r²SCAN gives TiPt5Hg2 intermetallic in P4/mmm a r2SCAN logarithmically averaged phonon energy ħω_log of 7.9 meV and an electron–phonon coupling constant times mean square phonon energy of 24 meV².
r²SCAN predicts that Ti2Cu2Be15 intermetallic in R-3m has a r2SCAN logarithmically averaged phonon energy ħω_log of 39.7 meV and a r2SCAN product λ⟨ω²⟩ of EPC constant and mean square phonon frequency of 702 meV².
r²SCAN gives magnesium molybdenum boride (Mg3MoB8) in P6/mmm a r2SCAN logarithmically averaged phonon energy ħω_log of 47.7 meV, a defect-free London length λL with the r2SCAN functional of 47 nm, a ξ_clean (r²SCAN) of 99 nm, a superconducting gap variation over the Fermi surface (r2SCAN) of 388 % and a r2SCAN product λ⟨ω²⟩ of EPC constant and mean square phonon frequency of 2166 meV².
r²SCAN gives TbYSe2 in R-3m a r2SCAN logarithmically averaged phonon energy ħω_log of 9.1 meV, a London penetration depth λL in the clean limit of 42 nm, a ξ_clean (r²SCAN) of 112 nm, a superconducting gap variation over the Fermi surface (r2SCAN) of 68 % and a r2SCAN product λ⟨ω²⟩ of EPC constant and mean square phonon frequency of 118 meV².
r²SCAN gives Nb3As2Te2 in P-3m1 a r2SCAN logarithmically averaged phonon energy ħω_log of 11.3 meV, a defect-free London length λL with the r2SCAN functional of 105 nm, a ξ_clean (r²SCAN) of 51 nm, a superconducting gap variation over the Fermi surface (r2SCAN) of 60 % and a r2SCAN product λ⟨ω²⟩ of EPC constant and mean square phonon frequency of 194 meV².
r²SCAN predicts that Ti2TaMoC4 in P2/m has a r2SCAN logarithmically averaged phonon energy ħω_log of 23.1 meV, a defect-free London length λL with the r2SCAN functional of 56 nm, a ξ_clean (r²SCAN) of 43 nm, a superconducting gap variation over the Fermi surface (r2SCAN) of 102 %, a r2SCAN product λ⟨ω²⟩ of EPC constant and mean square phonon frequency of 1206 meV² and a defect-free depairing current density jdp of 75 MA/cm².
r²SCAN gives HfTaCN in P4/mmm a r2SCAN logarithmically averaged phonon energy ħω_log of 20.3 meV, a London penetration depth λL in the clean limit of 34 nm, a ξ_clean (r²SCAN) of 52 nm, a superconducting gap variation over the Fermi surface (r2SCAN) of 31 % and a r2SCAN product λ⟨ω²⟩ of EPC constant and mean square phonon frequency of 1277 meV².
r²SCAN gives ZrNb6 intermetallic in R-3 a r2SCAN logarithmically averaged phonon energy ħω_log of 7.4 meV, a defect-free London length λL with the r2SCAN functional of 57 nm, a ξ_clean (r²SCAN) of 6 nm, a superconducting gap variation over the Fermi surface (r2SCAN) of 16 % and a r2SCAN product λ⟨ω²⟩ of EPC constant and mean square phonon frequency of 373 meV².